r2SCAN+rVV10 run on SiTeO5 (C2, No. 5) finished: formation energy per atom = -1.9 eV atom⁻¹
r2SCAN meta-GGA run on Zr3O (R-3m, No. 166), (10-10) slab finished: vacuum work function = 4.0 eV
r2SCAN meta-GGA run on MnNb2N3 (Pca21) finished: volume per atom = 11 Å³/atom
r2SCANh run on Sm2O3 (R-3c) finished: formation energy per atom = -3.7 eV atom⁻¹; vs expt.: Sm2O3 (monoclinic, C2/m): formation enthalpy = -1823.6 kJ/mol, or -3.7801 eV/atom (298 K)
r2SCAN+rVV10 run on Sn2NbTe6 (Pcc2, No. 27) finished: volume per atom = 31 Å³/atom
r2SCAN meta-GGA run on Nb6C (P-3m1, No. 164) finished: density ρ = 8.01 g/cc, decomposition energy ΔEd (compound minus competing phases) = 273 meV/atom, crystal binding energy relative to isolated atoms = 6.58 eV atom⁻¹, DOS at EF = 1.16 per eV per atom
r2SCAN meta-GGA run on NiNb2N4 (Pmc21, No. 26) finished: formation energy per atom = -0.7 eV atom⁻¹
r2SCAN+U run on Cu3MgO4 (P-43n, No. 218) finished: density ρ = 5.75 g/cc
r2SCAN meta-GGA run on Ru3Au5 (P4/mmm) (remark: the magnetic order is undecided) finished: site magnetic moment (max.) = 0.76 μ_B, magnetization = 0.14 T, absolute spin polarisation at the Fermi level = 12 %, FM stabilisation energy against the most favourable competing order = 2 meV per magnetic atom
r2SCAN meta-GGA run on SrMnF6 (R-3, No. 148) finished: formation energy per atom = -3.3 eV atom⁻¹
DFT (PBEsol) run on LaThCo2Ni8 (P6/mmm, No. 191) finished: total magnetic moment per atom = 0.3 Bohr magnetons per atom
r2SCAN+U run on Mn2AlO2F3 (P-1, No. 2) finished: total magnetic moment per atom = 0.0 Bohr magnetons per atom
HSEsol run on RbLi3TiS4 (P-1, No. 2) finished: calculated minimum direct energy gap = 3.55 eV, calculated energy gap including spin-orbit interaction = 3.42 eV, density ρ = 2.43 g/cc, decomposition energy ΔEd (compound minus competing phases) = 13 meV/atom
r2SCAN meta-GGA run on CoNi2Ge2 (Pmma, No. 51) finished: density ρ = 8.47 g/cc, decomposition energy ΔEd (compound minus competing phases) = 26 meV/atom, crystal binding energy relative to isolated atoms = 4.54 eV atom⁻¹, DOS at EF = 0.45 per eV per atom
r2SCAN meta-GGA run on InGe3N5 (P212121, No. 19) finished: volume per atom = 13 Å³/atom
r2SCAN+DMFT at 600 K with a fixed double counting run on NaLiTi3(CN2)3N2 (Cm, No. 8), double counting: fixed, bands: r2scan, kelvin: 600 finished: minimum of the magnetic-ion character at the VBM and at the CBM (DMFT, 0 if gapless or if the gap is set by a wide band) = 0.00 %
r2SCAN meta-GGA run on Fe4CoAl5 (P4/m, No. 83) finished: formation energy per atom = -0.3 eV atom⁻¹
r2SCAN+U run on Fe3VO6 (Ibca, No. 73) finished: bulk modulus B = 203 GPa
r2SCAN+U run on NaLi2Cu3Ir2O12 (Pn-3) finished: formation energy per atom = -1.1 eV atom⁻¹
HSE06 hybrid DFT run on LiGaAl2As2Se2 (Pmc21, No. 26) finished: calculated bandgap = 2.1 eV
r2SCAN+rVV10 run on Pd2Ir2S5 (P1, No. 1) finished: volume per atom = 17 Å³/atom
r2SCAN+rVV10 run on MgAuInSe2 (P21/m, No. 11) finished: volume per atom = 23 Å³/atom
r2SCAN meta-GGA run on NbV2Ga (P42/mmc), (102) surface finished: vacuum work function = 4.2 eV
HSE06 hybrid DFT run on Mg2V3O8 (P63mc, No. 186) finished: calculated bandgap = 2.4 eV